gas-phase reaction [Sn(OMe)4]2 → 2 Sn(OMe)4 by a collision-limit estimate on r2SCAN-D4//PBE0-D3(BJ) (remark: not checked against measurements) → log10 of an upper bound on the high-pressure rate constant in s⁻¹ at 200 °C 4.0, log10 of an upper bound on the high-pressure rate constant in s⁻¹ at 300 °C 6.8, log10 of an upper bound on the high-pressure rate constant in s⁻¹ at 400 °C 8.7
gas-phase reaction ReCp(CO)2(PF3) → ReCp(CO)(PF3) + CO by a collision-limit estimate on r2SCAN-D4//PBE0-D3(BJ) (remark: not checked against measurements) → log10 of an upper bound on the high-pressure rate constant in s⁻¹ at 200 °C -17.1, log10 of an upper bound on the high-pressure rate constant in s⁻¹ at 300 °C -11.0, log10 of an upper bound on the high-pressure rate constant in s⁻¹ at 400 °C -6.7
the gas-phase reaction Hf(MeCp)Br3 → Hf(MeCp)Br2 + Br by a collision-limit estimate on ωB97M(2)//PBE0-D3(BJ) (remark: not checked against measurements) → log10 of an upper bound on the high-pressure rate constant in s⁻¹ at 200 °C -29.4, log10 of an upper bound on the high-pressure rate constant in s⁻¹ at 300 °C -21.3, log10 of an upper bound on the high-pressure rate constant in s⁻¹ at 400 °C -15.6
gas-phase reaction Sn(NMe2)3(OiPr) → Sn(NMe2)3 + OiPr by a collision-limit estimate on PBE0-D3(BJ) (remark: not checked against measurements) → log10 of an upper bound on the high-pressure rate constant in s⁻¹ at 200 °C -12.0, log10 of an upper bound on the high-pressure rate constant in s⁻¹ at 300 °C -6.3, log10 of an upper bound on the high-pressure rate constant in s⁻¹ at 400 °C -2.4
gas-phase reaction Pt(CO)3(PH3) → Pt(CO)2(PH3) + CO by a collision-limit estimate on ωB97M(2)//PBE0-D3(BJ) (remark: not checked against measurements) → log10 of an upper bound on the high-pressure rate constant in s⁻¹ at 200 °C 11.5, log10 of an upper bound on the high-pressure rate constant in s⁻¹ at 300 °C 12.8
gas-phase reaction In(triaz)3 → In(triaz)2 + triaz, triaz: 1,3-diisopropyltriazenido by a collision-limit estimate on ωB97M(2)//PBE0-D3(BJ) (remark: not checked against measurements) → log10 of an upper bound on the high-pressure rate constant in s⁻¹ at 200 °C -14.9, log10 of an upper bound on the high-pressure rate constant in s⁻¹ at 300 °C -8.2, log10 of an upper bound on the high-pressure rate constant in s⁻¹ at 400 °C -3.5
gas-phase reaction P(NMe2)2 → P(NMe2) + NMe2 by a collision-limit estimate on r2SCAN-D4//PBE0-D3(BJ) (remark: not checked against measurements) → log10 of an upper bound on the high-pressure rate constant in s⁻¹ at 200 °C -9.7, log10 of an upper bound on the high-pressure rate constant in s⁻¹ at 300 °C -4.8, log10 of an upper bound on the high-pressure rate constant in s⁻¹ at 400 °C -1.3
gas-phase reaction PdBr → Pd + Br by a collision-limit estimate on CCSD(T)//PBE0-D3(BJ) (remark: not checked against measurements) → log10 of an upper bound on the high-pressure rate constant in s⁻¹ at 200 °C -11.9, log10 of an upper bound on the high-pressure rate constant in s⁻¹ at 300 °C -7.4, log10 of an upper bound on the high-pressure rate constant in s⁻¹ at 400 °C -4.3
the gas-phase reaction Co(hfac)2 → Co(hfac) + hfac, hfac: hexafluoroacetylacetonato by a collision-limit estimate on r2SCAN-D4//PBE0-D3(BJ) (remark: not checked against measurements) → log10 of an upper bound on the high-pressure rate constant in s⁻¹ at 200 °C -27.6, log10 of an upper bound on the high-pressure rate constant in s⁻¹ at 300 °C -19.0, log10 of an upper bound on the high-pressure rate constant in s⁻¹ at 400 °C -13.0
the gas-phase reaction FeCpI(CO)2 → FeCp(CO)2 + I by a collision-limit estimate on CCSD(T)//PBE0-D3(BJ) (remark: not checked against measurements; a large T1 diagnostic) → log10 of an upper bound on the high-pressure rate constant in s⁻¹ at 200 °C -6.8, log10 of an upper bound on the high-pressure rate constant in s⁻¹ at 300 °C -2.7, log10 of an upper bound on the high-pressure rate constant in s⁻¹ at 400 °C 0.3
gas-phase reaction GeH2I2 → GeHI2 + H by a collision-limit estimate on CCSD(T)//PBE0-D3(BJ) (remark: not checked against measurements) → log10 of an upper bound on the high-pressure rate constant in s⁻¹ at 200 °C -18.7, log10 of an upper bound on the high-pressure rate constant in s⁻¹ at 300 °C -12.4, log10 of an upper bound on the high-pressure rate constant in s⁻¹ at 400 °C -8.0
gas-phase reaction NiCl2(AsH3) → NiCl2 + AsH3 by a collision-limit estimate on CCSD(T)//PBE0-D3(BJ) (remark: not checked against measurements; the program warned about an electronic state) → log10 of an upper bound on the high-pressure rate constant in s⁻¹ at 200 °C 7.2, log10 of an upper bound on the high-pressure rate constant in s⁻¹ at 300 °C 8.6, log10 of an upper bound on the high-pressure rate constant in s⁻¹ at 400 °C 9.6
gas-phase reaction GeMe3(OMe) → GeMe2(OMe) + Me by a collision-limit estimate on ωB97M-V//PBE0-D3(BJ) (remark: not checked against measurements) → log10 of an upper bound on the high-pressure rate constant in s⁻¹ at 200 °C -18.1, log10 of an upper bound on the high-pressure rate constant in s⁻¹ at 300 °C -11.7, log10 of an upper bound on the high-pressure rate constant in s⁻¹ at 400 °C -7.2
gas-phase reaction Si(NMe2)3(OMe) → Si(NMe2)2(OMe) + NMe2 by a collision-limit estimate on PBE0-D3(BJ) (remark: not checked against measurements) → log10 of an upper bound on the high-pressure rate constant in s⁻¹ at 200 °C -23.0, log10 of an upper bound on the high-pressure rate constant in s⁻¹ at 300 °C -15.4, log10 of an upper bound on the high-pressure rate constant in s⁻¹ at 400 °C -10.1
gas-phase reaction TaCl5(PMe3) → TaCl5 + PMe3 by a collision-limit estimate on CCSD(T)//PBE0-D3(BJ) (remark: not checked against measurements) → log10 of an upper bound on the high-pressure rate constant in s⁻¹ at 200 °C 3.4, log10 of an upper bound on the high-pressure rate constant in s⁻¹ at 300 °C 5.9, log10 of an upper bound on the high-pressure rate constant in s⁻¹ at 400 °C 7.7
gas-phase reaction BiMe2(nPr) → BiMe2 + nPr by a collision-limit estimate on ωB97M-V//PBE0-D3(BJ) (remark: not checked against measurements) → log10 of an upper bound on the high-pressure rate constant in s⁻¹ at 200 °C -2.7, log10 of an upper bound on the high-pressure rate constant in s⁻¹ at 300 °C 1.2, log10 of an upper bound on the high-pressure rate constant in s⁻¹ at 400 °C 3.9